{"compound": "O dangling bond (backed by one Si) with Cl in place of the O near the interface of SiO2 on Si(001)", "system": "z = 4.0 Å into amorphous SiO2, with z = 0 at interface 1", "method": "r²SCAN", "remark": "one site in one model; shallow levels aren't counted", "charge state stable for all Fermi levels in the Si band gap [e]": 0.00}